Simulation summary

[TASK] hydrogen at an interstitial site near the junction of orthorhombic-phase Hf0.5Zr0.5O2(100) and amorphous SiO2, 6.2 Å on the Hf0.5Zr0.5O2 (orthorhombic) side of interface 2, bonded to 1 oxygen at charge +1 but to 1 hafnium and 1 zirconium at charge -1 (remark: one site in one model; its depth differs with its charge; the same calculation in HSE06 missed its lab check): E(+1/-1) − E_v, orthorhombic Hf0.5Zr0.5O2 = 3.39 eV